Compound, Symmetry, Theory, Theoretical E_gap [eV]
Cs2LiAlCl6, Fm-3m, HSE06, 5.35
Ag5Hg4P8Cl5, C2/m, HSE06, 1.95
ZnHf(BO3)2, "R-3, rhombohedral", HSE06, 6.57
BaAu2Sb2, "P2_1/m, monoclinic", r2SCAN+rVV10, 0.00
alpha-LiAlO2, R-3m, HSE06, 8.53
LiBaI3, "Pm-3m, cubic", HSE06, 3.45
Zn(OH)Br, "Pna2_1, orthorhombic", DD-r2SCANH with spin-orbit coupling, 6.18
tetragonal barium peroxide, -, PBEsol, 2.06
Cd5Se4I2, "P-4m2, tetragonal", DD-r2SCANH with spin-orbit coupling, 2.16
Na2ZnS2, "Ibam, orthorhombic", r2SCAN+rVV10, 3.10
Mg2ZnBN3, "P6_3/mmc, hexagonal", HSE06, 2.10
Rb2GeIBr3, "Cm, monoclinic", r2SCAN+rVV10, 1.34